First-principles data

Within DFT (PBE), a neutral cadmium-on-tellurium antisite defect (next to 2 Cd and 2 Zn) in Zn2CdMgTe4 [P-4m2, #115] (32-atom cell, chemical potentials of the pure elements) is found to have a defect formation energy of 2.94 eV.

Li4TaNb3O12 [R3] was studied in MACE-MPA-0+D3(BJ) (machine-learned potential), where its transverse speed of sound in a polycrystal equals 3.508 km/s and its elastic Debye temperature equals 526.2 K.

Within PBE+D3(BJ), ilmenite KSbO3 is found to have a calculated band gap of 2.67 eV.

Within TPSS, Nb substituting for W in WO3 [P4/nmm] (25% Nb) (remark: doubtful) is found to have a net spin moment of the cell of 0.138 μB and a largest spin moment on one atom of 0.018 μB.

Within DFT-LDA, In2PSb [R3m] is found to have a lowest optical phonon at the zone centre (negative if imaginary) of 39.80 cm⁻¹.

Within vdW-DF-cx, the (001) surface of InScAl2O6 [P21/c] (10.3 Å film) is found to have an ionization potential of 6.99 eV.

NiPtGeSi (010) [Pmc2_1, #26] (slab thickness = 6.0 Å) was studied in DFT (PBE), where its mean distance to the nearest neighbour equals 2.353 Å, its distance between the film's outermost nuclei equals 4.521 Å and its shortest distance between two atoms equals 2.317 Å.

Zn3MgO4 [Cm, #8] was studied in rigid-ion Morse (force field), where its volume equals 11.7 Å³ per atom.

Co5Mn3La4Ge4 [R3m, #160] was studied in PET-OMat-S (machine-learned potential), where its energy of formation equals -0.32 eV per atom.

cubic ZrO2 [Fm-3m, #225] was studied in r²SCAN+rVV10, where its shear modulus (Hill average) equals 117.6 GPa, its Young's modulus (Hill average) equals 306.9 GPa, its Poisson's ratio (Hill average) equals 0.304, its longitudinal speed of sound in a polycrystal equals 8.194 km/s, its transverse speed of sound in a polycrystal equals 4.344 km/s and its elastic Debye temperature equals 651.1 K. As measured, ZrO2 (Fm-3m) has a Young's modulus of 210 GPa (cubic) and a Poisson's ratio of 0.32 (cubic, ceramic, cubic form). As measured, ZrO2 (phase not stated) has a shear modulus of 95 GPa (ceramic, 298 K, dense, CaO-stabilised), a longitudinal speed of sound of 7.02 km/s (ceramic, sample density 5.70 g/cm3) and a transverse speed of sound of 3660 m/s (ceramic, sample density 5.70 g/cm3).

Within DFT (PBEsol), Br substituting for Se (site 1 of 3) in Mg6S2Se3Te [P3m1] (1 in 12) (remark: doubtful: the moment doesn't fit the electron count, so bands are partly filled on this k-mesh) is found to have a net spin moment of the cell of 0.555 μB and a largest spin moment on one atom of 0.010 μB.

Within DFT (PBE), the (100) surface of Na2LiCo3O6 [C2/m] (18.9 Å film) is found to have a mean distance to the nearest neighbour of 1.992 Å, a distance between the film's outermost nuclei of 17.24 Å and a shortest distance between two atoms of 1.842 Å.